Computed values

[HISS] a C dangling bond (backed by three Si) near the interface of SiO2 on the polar faces of 4H-SiC, 0.8 Å into the 4H-SiC from interface 2, the C face, (000-1), of 4H-SiC against SiO2, total charge 0, reaction: C-H + H2O → C-OH + H2 (remark: one path at one site in one model; an end point may not be fully relaxed; not checked against measurements): transition-state energy relative to the isolated neutral passivated site and gas-phase H2O = 6.57 eV, energy of the reaction end point, taking the isolated charge-neutral passivated site plus H2O(g) as zero = 2.48 eV
[HSE06] a Si dangling bond (backed by one Ge, one O and one Si) near the interface of HfO2/SiO2 on Si0.75Ge0.25(001) strained to Si, 0.6 Å into the Si0.75Ge0.25 from interface 1, the upper (001) face of Si0.75Ge0.25 against SiO2, total charge 0, reaction: Si-F + H2O → Si-OH + HF (remark: one path at one site in one model; more than one step, with one saddle converged; not checked against measurements): transition-state energy relative to the isolated neutral passivated site and gas-phase H2O = 1.79 eV